aqueous cleavage of the Si-As bond of Si(OH)3-AsH2 (a cluster model of arsenic-doped silicon) by HF2⁻, 3 extra explicit H2O, [etchant] = 1 M, associative pathway
functional: r2SCAN-D4/SMD//B3LYP-D4
remark: this method missed its lab check
relative Gibbs energy of the pre-reactive complex (25 °C, separated reactants as zero): -0.7 kJ mol⁻¹
activation free energy from the separated reactants to the first transition state (Si–F bond formation) at 25 °C: 59.3 kJ mol⁻¹
G(first intermediate, adduct) − G(separated reactants) at 25 °C: 27.5 kJ mol⁻¹
Gibbs free energy of the second intermediate (bond cleaved, new group on the central atom) relative to the separated reactants at 25 °C: -1.7 kJ mol⁻¹
G(product complex) − G(separated reactants) at 25 °C: -88.0 kJ mol⁻¹

a free-standing (112) film of 8 cation layers cut from tetragonal (P42/nmc) HfO2, indexed on a 3.6 × 3.6 × 5.2 Å cell, at +1.5% biaxial strain, bare
functional: r2SCAN+rVV10
remark: not checked against measurements; it may have no barrier to the lower form; only metastable
size of the in-plane polar shift between the cation and anion sublattices in the middle of the film: 0.028 Å
unsigned cation–anion polar displacement along the film normal at mid-thickness: 0.000 Å

SiBrCl* → SiCl* + Br* on the Si-terminated Mo3Si(110) surface
functional: harmonic transition-state theory on rev-vdW-DF2
remark: this method missed its lab check on barriers
log10 of the forward rate constant in s⁻¹ at 200 °C: 10.1
log10 of the forward rate constant in s⁻¹ at 300 °C: 10.6
log10 of the forward rate constant in s⁻¹ at 400 °C: 11.0
log10 of the reverse rate constant in s⁻¹ at 300 °C, per site at unit coverages: 9.7

NH3(a) + O(a) → NH2(a) + OH(a) on θ-CuAl2(001) (Al-terminated)
functional: rev-vdW-DF2
N-H bond length in the transition state (breaking bond): 2.59 Å
H-O separation at the saddle point for the nascent bond: 0.98 Å
modulus of the imaginary harmonic frequency of the transition structure on a rigid slab: 171 cm-1
net atomic Bader charges summed over the adsorbate in the transition state: -1.76 e
ΔZPE‡ (forward): -0.06 eV